With r²SCAN + spin-orbit coupling, we obtain for NbRuP (No. 62) (remark: The undoped crystal's own electrons and holes change the coefficient by 10 μV/K or more up to 10²¹ per cm³ at 300 K, up to 10²¹ at 600 K and up to 10²¹ at 900 K, and the second set's often at heavier doping and lower temperature too. Those values, of which some even have their sign reversed, hang on the overlap, and on giving electrons and holes the same relaxation time. r2SCAN can close a real gap. HSE06 gives these bands no gap) a ratio of a-axis electrical conductivity to relaxation time at 300 K without doping of 91 ×10¹⁸ per Ω m s, a ratio of a-axis electrical conductivity to relaxation time at 600 K without doping of 92 ×10¹⁸ per Ω m s, a ratio of a-axis electrical conductivity to relaxation time at 900 K without doping of 93 ×10¹⁸ per Ω m s, an undoped conductivity σ along lattice vector b divided by scattering time τ at 300 K of 90 ×10¹⁸ per Ω m s, an undoped conductivity σ along lattice vector b divided by scattering time τ at 600 K of 92 ×10¹⁸ per Ω m s and an undoped conductivity σ along lattice vector b divided by scattering time τ at 900 K of 97 ×10¹⁸ per Ω m s.
With r²SCAN + spin-orbit coupling, we obtain for NbSiSb (No. 129) (remark: The undoped crystal's own electrons and holes change the coefficient by 10 μV/K or more up to 10²¹ per cm³ at 300 K, up to 10²¹ at 600 K and up to 10²¹ at 900 K, and the second set's often at heavier doping and lower temperature too. Those values, of which some even have their sign reversed, hang on the overlap, and on giving electrons and holes the same relaxation time. HSE06 gives these bands no gap) an electrical conductivity per relaxation time σ/τ of the undoped material at 300 K of 99 ×10¹⁸ per Ω m s, an electrical conductivity per relaxation time σ/τ of the undoped material at 600 K of 100 ×10¹⁸ per Ω m s and an electrical conductivity per relaxation time σ/τ of the undoped material at 900 K of 100 ×10¹⁸ per Ω m s.
With HSE06 + spin-orbit coupling, we obtain for tin selenohypodiphosphate (No. 14) a σ/τ (undoped, best-conducting axis, 900 K) of 0.00076 ×10¹⁸ per Ω m s, a second-largest eigenvalue of the σ/τ tensor at zero doping and 900 K of 0.00021 ×10¹⁸ per Ω m s and an electrical conductivity divided by relaxation time (undoped, third-best conducting axis, 900 K) of 0.00020 ×10¹⁸ per Ω m s.
With HSE06 + spin-orbit coupling, we obtain for RuAl2 (No. 139) a ratio of a-axis electrical conductivity to relaxation time at 300 K without doping of 0.00061 ×10¹⁸ per Ω m s, a ratio of a-axis electrical conductivity to relaxation time at 600 K without doping of 0.15 ×10¹⁸ per Ω m s, a ratio of a-axis electrical conductivity to relaxation time at 900 K without doping of 1.3 ×10¹⁸ per Ω m s, a c-axis electrical conductivity per relaxation time σ/τ of the undoped material at 300 K of 0.00099 ×10¹⁸ per Ω m s, a c-axis electrical conductivity per relaxation time σ/τ of the undoped material at 600 K of 0.25 ×10¹⁸ per Ω m s and a c-axis electrical conductivity per relaxation time σ/τ of the undoped material at 900 K of 2.1 ×10¹⁸ per Ω m s.
With HSE06 + spin-orbit coupling, we obtain for Ba9Ge4O (No. 87) a ratio of a-axis electrical conductivity to relaxation time at 300 K without doping of 0.0011 ×10¹⁸ per Ω m s, a ratio of a-axis electrical conductivity to relaxation time at 600 K without doping of 0.15 ×10¹⁸ per Ω m s, a ratio of a-axis electrical conductivity to relaxation time at 900 K without doping of 0.90 ×10¹⁸ per Ω m s, a c-axis electrical conductivity per relaxation time σ/τ of the undoped material at 300 K of 0.00068 ×10¹⁸ per Ω m s, a c-axis electrical conductivity per relaxation time σ/τ of the undoped material at 600 K of 0.11 ×10¹⁸ per Ω m s and a c-axis electrical conductivity per relaxation time σ/τ of the undoped material at 900 K of 0.81 ×10¹⁸ per Ω m s.
With HSE06 + spin-orbit coupling, we obtain for monoclinic cobalt diantimonide a σ/τ (undoped, best-conducting axis, 300 K) of 57 ×10¹⁸ per Ω m s, a σ/τ (undoped, best-conducting axis, 600 K) of 66 ×10¹⁸ per Ω m s, a σ/τ (undoped, best-conducting axis, 900 K) of 77 ×10¹⁸ per Ω m s, a second-largest eigenvalue of the σ/τ tensor at zero doping and 300 K of 28 ×10¹⁸ per Ω m s, a second-largest eigenvalue of the σ/τ tensor at zero doping and 600 K of 37 ×10¹⁸ per Ω m s and a second-largest eigenvalue of the σ/τ tensor at zero doping and 900 K of 48 ×10¹⁸ per Ω m s.
Calculations on RuGa3 (No. 136) with r²SCAN + spin-orbit coupling (remark: The undoped crystal's own electrons and holes change the coefficient by 10 μV/K or more up to 10¹⁸ per cm³ at 600 K and up to 10¹⁹ at 900 K, and the second set's often at heavier doping and lower temperature too. Those values hang on the gap, and on giving electrons and holes the same relaxation time. HSE06 gives these bands a gap of 0.80 eV) yield an electrical conductivity per relaxation time σ/τ of the undoped material at 300 K of 4.2e-05 ×10¹⁸ per Ω m s, an electrical conductivity per relaxation time σ/τ of the undoped material at 600 K of 0.035 ×10¹⁸ per Ω m s and an electrical conductivity per relaxation time σ/τ of the undoped material at 900 K of 0.43 ×10¹⁸ per Ω m s.
Calculations on RhAsP (No. 14) with r²SCAN + spin-orbit coupling (remark: The undoped crystal's own electrons and holes change the coefficient by 10 μV/K or more up to 10¹⁸ per cm³ at 600 K and up to 10¹⁹ at 900 K, and the second set's often at heavier doping and lower temperature too. Those values hang on the gap, and on giving electrons and holes the same relaxation time. r2SCAN usually makes a gap too narrow. HSE06 gives these bands a gap of 0.87 eV) yield an electrical conductivity per relaxation time σ/τ of the undoped material at 300 K of 4.9e-05 ×10¹⁸ per Ω m s, an electrical conductivity per relaxation time σ/τ of the undoped material at 600 K of 0.055 ×10¹⁸ per Ω m s and an electrical conductivity per relaxation time σ/τ of the undoped material at 900 K of 0.72 ×10¹⁸ per Ω m s.
With r²SCAN + spin-orbit coupling, we obtain for yttrium nitride (No. 194) a ratio of a-axis electrical conductivity to relaxation time at 600 K without doping of 5.6e-05 ×10¹⁸ per Ω m s, a ratio of a-axis electrical conductivity to relaxation time at 900 K without doping of 0.0039 ×10¹⁸ per Ω m s, a c-axis electrical conductivity per relaxation time σ/τ of the undoped material at 600 K of 0.00021 ×10¹⁸ per Ω m s and a c-axis electrical conductivity per relaxation time σ/τ of the undoped material at 900 K of 0.014 ×10¹⁸ per Ω m s.
With HSE06 + spin-orbit coupling, we obtain for LaAg2BiO2Se2 (No. 99) an electrical conductivity per relaxation time σ/τ of the undoped material at 600 K of 0.0013 ×10¹⁸ per Ω m s and an electrical conductivity per relaxation time σ/τ of the undoped material at 900 K of 0.045 ×10¹⁸ per Ω m s.
With HSE06 + spin-orbit coupling, we obtain for Y6NiBr10 (No. 2) a σ/τ (undoped, best-conducting axis, 600 K) of 0.0025 ×10¹⁸ per Ω m s, a σ/τ (undoped, best-conducting axis, 900 K) of 0.069 ×10¹⁸ per Ω m s, a second-largest eigenvalue of the σ/τ tensor at zero doping and 600 K of 0.0023 ×10¹⁸ per Ω m s, a second-largest eigenvalue of the σ/τ tensor at zero doping and 900 K of 0.069 ×10¹⁸ per Ω m s, an electrical conductivity divided by relaxation time (undoped, third-best conducting axis, 600 K) of 0.0013 ×10¹⁸ per Ω m s and an electrical conductivity divided by relaxation time (undoped, third-best conducting axis, 900 K) of 0.035 ×10¹⁸ per Ω m s.
With HSE06 + spin-orbit coupling, we obtain for Sb2OTe2 (No. 12) a σ/τ (undoped, best-conducting axis, 300 K) of 0.013 ×10¹⁸ per Ω m s, a σ/τ (undoped, best-conducting axis, 600 K) of 1.1 ×10¹⁸ per Ω m s, a σ/τ (undoped, best-conducting axis, 900 K) of 5.7 ×10¹⁸ per Ω m s, a second-largest eigenvalue of the σ/τ tensor at zero doping and 300 K of 0.0044 ×10¹⁸ per Ω m s, a second-largest eigenvalue of the σ/τ tensor at zero doping and 600 K of 0.32 ×10¹⁸ per Ω m s and a second-largest eigenvalue of the σ/τ tensor at zero doping and 900 K of 1.4 ×10¹⁸ per Ω m s.